DFT results

[DD-PBE0] substitutional nitrogen impurity (N_O) in amorphous InGaZnO4, where the host O had bonds of 1.91 Å to Zn and 2.09, 2.18 and 2.27 Å to In, Fermi level at the bottom of the conduction band, with respect to 1/2 N2 and 1/2 O2 (remark: a learned potential made the glass; not checked against measurements, and a related check on crystals missed; one site in one model): ΔEf (charge +1) = 7.07 eV, ΔEf (charge -1) = 3.26 eV
[DFT-r2SCAN] α-quartz silica (P3_221), carbon-tin pair (C(Si)–Sn(Si)), charge +1, C1 symmetry, local vibrational mode: the highest of 2 (remark: its lab check passed, but had no case like this): Δω_harm (¹²C→¹³C at defect C) = -41.3 cm⁻¹